DFT results

## clean Cu(111) surface, reaction Ru(EtCp)(dmpd) → C14H19Ru* + H* (by C-H scission; Ru(EtCp)(dmpd) = (2,4-dimethylpentadienyl)(ethylcyclopentadienyl)ruthenium) at a full inhibitor layer of butanethiol (bound by BuSH → C4H9S* + ½ H2; 6.1 per nm²), 1.48 nm² supercell, gas pressure 10 Pa
transition-state theory on rev-vdW-DF2//r²SCAN+rVV10 results
remark: not checked against measurements; a surface atom is drawn up, over an unknown barrier; from a constrained structure, not a true saddle; includes a rearrangement of the surface; the final products' energy is unknown; the inhibitors move aside, over an unknown barrier; with estimated vibrations
log10 of the net turnover frequency in s⁻¹ at 150 °C, neglecting competing reactions: -43.9
log10 of the net turnover frequency in s⁻¹ at 250 °C, neglecting competing reactions: -35.7
log10 of the net turnover frequency in s⁻¹ at 350 °C, neglecting competing reactions: -30.1

## clean (100) surface of TiN, reaction Ru(tmm)(CO)3 → Ru(tmm)(CO)2* + CO* (Ru(tmm)(CO)3 = tricarbonyl(trimethylenemethane)ruthenium) at a full inhibitor layer of 1-octanethiol (bound by OctSH → C8H17S* + ½ H2; 5.6 per nm²), 1.78 nm² supercell, gas pressure 10 Pa
transition-state theory on r²SCAN+rVV10 results
remark: not checked against measurements; from a constrained structure, not a true saddle; the final products' energy is unknown; with estimated vibrations
log10 of the net turnover frequency in s⁻¹ at 150 °C, neglecting competing reactions: -78.7
log10 of the net turnover frequency in s⁻¹ at 250 °C, neglecting competing reactions: -64.1
log10 of the net turnover frequency in s⁻¹ at 350 °C, neglecting competing reactions: -54.2

## bare Co(0001), reaction MoCl5 → MoCl5* (between the inhibitors) at a full inhibitor layer of butylphosphonic acid (bound by BuPO3H2 → PC4H10O3* + ½ H2; 5.4 per nm²), less one molecule per cell,, 1.47 nm² cell, gas at 10 Pa
transition-state theory on r²SCAN+rVV10 results
remark: not checked against measurements; each molecule is taken to wait as the bound ion; from a constrained structure, not a true saddle; the adsorbed precursor is ionized, so this holds only at about one per cell; the inhibitors move aside, over an unknown barrier; the product can fall back, so it assumes a further step that takes 1 s; the top may be a constrained point on the way into the layer; with estimated vibrations
log10 of the net turnover frequency in s⁻¹ at 250 °C, neglecting competing reactions: 1.4
log10 of the net turnover frequency in s⁻¹ at 400 °C, neglecting competing reactions: -0.3
log10 of the net turnover frequency in s⁻¹ at 550 °C, neglecting competing reactions: -2.8

## bare Pt(111), reaction [C4H9S]* + MoCl5 → Cl* + [C4H9S]MoCl4 at a full inhibitor layer of butanethiol (bound by BuSH → C4H9S* + ½ H2; 5.4 per nm²), less one molecule per cell,, 1.67 nm² cell, gas at 10 Pa
transition-state theory on r²SCAN+rVV10 results
remark: not checked against measurements; a lower path may exist; from a constrained structure, not a true saddle; the products lie above the transition state; the separated products may be too high; the top may be a constrained point on the way into the layer; with estimated vibrations
log10 of the net turnover frequency in s⁻¹ at 250 °C, neglecting competing reactions: -2.9
log10 of the net turnover frequency in s⁻¹ at 400 °C, neglecting competing reactions: 0.4
log10 of the net turnover frequency in s⁻¹ at 550 °C, neglecting competing reactions: 1.4

## a-Ta₂O₅ with a surface OH coverage of 4.7 per nm², reaction O-H* + Ru(EtCp)(dmpd) → O-Ru(EtCp)* + Hdmpd (Ru(EtCp)(dmpd) = (2,4-dimethylpentadienyl)(ethylcyclopentadienyl)ruthenium), 1.27 nm² supercell, gas pressure 10 Pa
transition-state theory on r²SCAN+rVV10 results
remark: this method missed its lab check on sticking probabilities; a lower path may exist; one patch of a glass that a learned potential made; the product can fall back, so it assumes a further step that takes 1 s; the saddle may be that of another motion; the slab has a lower form
log10 of the net turnover frequency in s⁻¹ at 250 °C, neglecting competing reactions: -4.1
log10 of the net turnover frequency in s⁻¹ at 350 °C, neglecting competing reactions: -2.6
log10 of the net turnover frequency in s⁻¹ at 450 °C, neglecting competing reactions: -1.5

## a-HfO₂ with a surface OH coverage of 6.7 per nm², reaction [C4H7O2]* + HfCl4 → Cl* + [C4H7O2]HfCl3* at a full inhibitor layer of butanoic acid (bound by nPrCOOH + OH* → C4H7O2* + H2O; 5.0 per nm²), 1.19 nm² supercell, gas pressure 10 Pa
transition-state theory on HSE06-D3(BJ)//r²SCAN+rVV10 results
remark: not checked against measurements; a higher saddle may lie on the way; an unconfirmed saddle; in the adsorbed product the ligand only bridges to the surface; one patch of a glass that a learned potential made; the product can fall back, so it assumes a further step that takes 1 s; with estimated vibrations
log10 of the net turnover frequency in s⁻¹ at 150 °C, neglecting competing reactions: -11.7
log10 of the net turnover frequency in s⁻¹ at 250 °C, neglecting competing reactions: -12.0
log10 of the net turnover frequency in s⁻¹ at 350 °C, neglecting competing reactions: -12.2

## Cu2O(100) with 5.6 bridging OH per nm² (a model of copper's native oxide), carrying the product of O-H* + MoOF4 → O-MoOF3* + HF, reaction MoOF3* + H2 → MoHF3(OH)*, 1.43 nm² cell, gas at 10 Pa
transition-state theory on optB88-vdW//r²SCAN+rVV10 results
remark: not checked against measurements; the precursor's own reaction is doubtful; the product can fall back, so it assumes a further step that takes 1 s; with estimated vibrations
log10 of the net turnover frequency in s⁻¹ at 150 °C, neglecting competing reactions: -25.9
log10 of the net turnover frequency in s⁻¹ at 250 °C, neglecting competing reactions: -23.2
log10 of the net turnover frequency in s⁻¹ at 350 °C, neglecting competing reactions: -21.3
log10 of the net turnover frequency in s⁻¹ at 450 °C, neglecting competing reactions: -20.0

## amorphous WO3 with 4.1 OH per nm² (a model of tungsten's native oxide), reaction O-H* + MoCl5 → O-MoCl4* + HCl at a full inhibitor layer of ethanol (bound by EtOH + OH* → C2H5O* + H2O; 3.4 per nm²), less one molecule per cell,, 1.46 nm² cell, gas at 10 Pa
transition-state theory on HSE06-D3(BJ)//r²SCAN+rVV10 results
remark: not checked against measurements; a lower path may exist; from a constrained structure, not a true saddle; one patch of a glass that a learned potential made; the products lie above the transition state; with estimated vibrations
log10 of the net turnover frequency in s⁻¹ at 250 °C, neglecting competing reactions: -2.9
log10 of the net turnover frequency in s⁻¹ at 400 °C, neglecting competing reactions: -1.9
log10 of the net turnover frequency in s⁻¹ at 550 °C, neglecting competing reactions: -1.4

## hydroxylated ZrO₂(-111) in the monoclinic phase, with 4.5 bridging OH/nm², reaction O-H* + HfCp2Cl2 → O-Hf(C5H5)Cl2* + CpH (HfCp2Cl2 = dichlorobis(cyclopentadienyl)hafnium), 1.33 nm² supercell, gas pressure 10 Pa
transition-state theory on rev-vdW-DF2//r²SCAN+rVV10 results
remark: this method missed its lab check on sticking probabilities; a higher saddle may lie on the way; a lower path may exist; includes a rearrangement of the surface; other bonds change too
log10 of the net turnover frequency in s⁻¹ at 150 °C, neglecting competing reactions: 1.8
log10 of the net turnover frequency in s⁻¹ at 250 °C, neglecting competing reactions: 1.9
log10 of the net turnover frequency in s⁻¹ at 350 °C, neglecting competing reactions: 1.5
log10 of the net turnover frequency in s⁻¹ at 450 °C, neglecting competing reactions: 1.2

## amorphous Si₃N₄ with surface densities of 4.3 NH₂ and 4.3 NH per nm², reaction Ir(MeCp)(chd) → Ir(MeCp)* + chd (Ir(MeCp)(chd) = (1,3-cyclohexadiene)(methylcyclopentadienyl)iridium), 1.16 nm² supercell, gas pressure 10 Pa
transition-state theory on optB88-vdW//r²SCAN+rVV10 results
remark: r2SCAN+rVV10 missed its lab check on sticking probabilities; a higher saddle may lie on the way; a lower path may exist; its edge-sharing tetrahedra may be unusually reactive; one patch of a glass that a learned potential made; the saddle covers only part of the step; the slab has a lower form; with estimated vibrations
log10 of the net turnover frequency in s⁻¹ at 150 °C, neglecting competing reactions: -24.4
log10 of the net turnover frequency in s⁻¹ at 250 °C, neglecting competing reactions: -20.2
log10 of the net turnover frequency in s⁻¹ at 350 °C, neglecting competing reactions: -17.3
log10 of the net turnover frequency in s⁻¹ at 450 °C, neglecting competing reactions: -15.2

## Ge(100)-(2×1), with one H on each dimer atom, reaction Ge-H* + AsH3 → Ge-AsH2* + H2, 1.28 nm² cell, gas at 10 Pa
transition-state theory on ωB97M-V//r²SCAN+rVV10 results
remark: r2SCAN+rVV10 missed its lab check on sticking probabilities; a lower path may exist
log10 of the net turnover frequency in s⁻¹ at 150 °C, neglecting competing reactions: -23.3
log10 of the net turnover frequency in s⁻¹ at 250 °C, neglecting competing reactions: -18.5
log10 of the net turnover frequency in s⁻¹ at 350 °C, neglecting competing reactions: -15.2
log10 of the net turnover frequency in s⁻¹ at 450 °C, neglecting competing reactions: -12.8

## methyl-terminated amorphous SiO₂ with residual OH (2.8 Si-CH₃ and 1.4 OH per nm²), a model of SiOCH, reaction O-[C3H9Si]* + Co(iPr-amd)2 → O-Co(iPr-amd)* + [C3H9Si]iPr-amd (Co(iPr-amd)2 = bis(N,N'-diisopropylacetamidinato)cobalt) at a full inhibitor layer of (dimethylamino)trimethylsilane (bound by SiMe3(NMe2) + H* → SiC3H9* + C2H7N; 0.7 per nm²), 1.45 nm² supercell, gas pressure 10 Pa
transition-state theory on r²SCAN+rVV10 results
remark: not checked against measurements; one patch of a glass that a learned potential made; the slab may have a lower form; with estimated vibrations
log10 of the net turnover frequency in s⁻¹ at 150 °C, neglecting competing reactions: -22.6
log10 of the net turnover frequency in s⁻¹ at 250 °C, neglecting competing reactions: -19.2
log10 of the net turnover frequency in s⁻¹ at 350 °C, neglecting competing reactions: -16.8

## Cl-terminated Si₀.₅Ge₀.₅(100)-(2×1) (one Cl per dimer atom), reaction SiH3Cl → SiH3* + Cl* (opening one of the surface's Si-Ge bonds), 1.22 nm² supercell, gas pressure 10 Pa
transition-state theory on r²SCAN+rVV10 results
remark: this method missed its lab check on sticking probabilities; a lower path may exist; one random arrangement of the alloy; the product can fall back, so it assumes a further step that takes 1 s; with estimated vibrations
log10 of the net turnover frequency in s⁻¹ at 150 °C, neglecting competing reactions: -27.1
log10 of the net turnover frequency in s⁻¹ at 250 °C, neglecting competing reactions: -24.2
log10 of the net turnover frequency in s⁻¹ at 350 °C, neglecting competing reactions: -22.4
log10 of the net turnover frequency in s⁻¹ at 450 °C, neglecting competing reactions: -21.1

## disordered RuO2 layer on Ru(0001), with 3.8 OH per nm² (a model of ruthenium's native oxide), reaction HfCl4 → HfCl3* + Cl* at a full inhibitor layer of 3-hexyne (bound by hexyne → C6H10*; 0.6 per nm²), 1.57 nm² cell, gas at 10 Pa
transition-state theory on optB88-vdW//r²SCAN+rVV10 results
remark: not checked against measurements; its electronic state is in doubt; one patch of a glass that a learned potential made; the product can fall back, so it assumes a further step that takes 1 s; with estimated vibrations
log10 of the net turnover frequency in s⁻¹ at 150 °C, neglecting competing reactions: -3.5
log10 of the net turnover frequency in s⁻¹ at 250 °C, neglecting competing reactions: -2.8
log10 of the net turnover frequency in s⁻¹ at 350 °C, neglecting competing reactions: -2.4

## a-Al₂O₃ with a surface OH coverage of 7.2 per nm², reaction C8H17S* + H2 → OctSH + H* at a full inhibitor layer of 1-octanethiol (bound by OctSH + OH* → C8H17S* + H2O; 4.5 per nm²), 1.11 nm² supercell, gas pressure 10 Pa
transition-state theory on ωB97M-V//r²SCAN+rVV10 results
remark: r2SCAN+rVV10 missed its lab check on layers' densities and losses; one patch of a glass that a learned potential made; the loss may only thin the layer; the slab has a lower form
log10 of the net turnover frequency in s⁻¹ at 150 °C, neglecting competing reactions: -17.0
log10 of the net turnover frequency in s⁻¹ at 250 °C, neglecting competing reactions: -13.2
log10 of the net turnover frequency in s⁻¹ at 350 °C, neglecting competing reactions: -10.7
log10 of the net turnover frequency in s⁻¹ at 450 °C, neglecting competing reactions: -8.9

## bare cubic TaN(100), distorted, reaction C4H12NSi* + NH3 → C4H14N2Si + H* at a full inhibitor layer of bis(dimethylamino)dimethylsilane (bound by SiMe2(NMe2)2 → SiC4H12N* + C2H6N*; 1.3 per nm²), 1.54 nm² supercell, gas pressure 10 Pa
transition-state theory on r²SCAN+rVV10 results
remark: this method missed its lab check on layers' densities and losses; a structure isn't fully relaxed; from a constrained structure, not a true saddle; its electronic state is in doubt; the ideal slab's distortion is peculiar to this cell; with estimated vibrations
log10 of the net turnover frequency in s⁻¹ at 150 °C, neglecting competing reactions: -18.2
log10 of the net turnover frequency in s⁻¹ at 250 °C, neglecting competing reactions: -14.1
log10 of the net turnover frequency in s⁻¹ at 350 °C, neglecting competing reactions: -11.3
log10 of the net turnover frequency in s⁻¹ at 450 °C, neglecting competing reactions: -9.2